compound	system	method	remark	result
O vacancy near the interface of SiO2 on the (0001) and (000-1) faces of 4H-SiC	5.2 Å into the amorphous SiO2 from interface 1, the Si face, (0001), of 4H-SiC against SiO2, total charge +1, reaction: Si-H-Si → Si-Si + H on a nearby anion	r²SCAN + harmonic transition-state theory	one path at one site in one model; only H's modes are counted; no tunnelling; not checked against measurements	forward kinetic isotope effect, k_H/k_D, at 125 °C 1.7; forward kinetic isotope effect, k_H/k_D, at 400 °C 1.5
regular Si-O bond near the interface of orthorhombic Hf0.5Zr0.5O2(100) on amorphous SiO2	0.6 Å into the amorphous SiO2 from interface 1, total charge 0, reaction: among the atoms of Si-O + NH3, a step that breaks Hf-O, Hf-O and N-H and forms Hf-O and O-H	r²SCAN + harmonic transition-state theory	one path at one site in one model; a more direct path may be much lower; only H's modes are counted, with one too many at the saddle; no tunnelling; not checked against measurements	forward kinetic isotope effect, k_H/k_D, at 125 °C 1.5; forward kinetic isotope effect, k_H/k_D, at 400 °C 1.2; reverse H/D kinetic isotope effect at 125 °C 1.0; reverse H/D kinetic isotope effect at 400 °C 0.9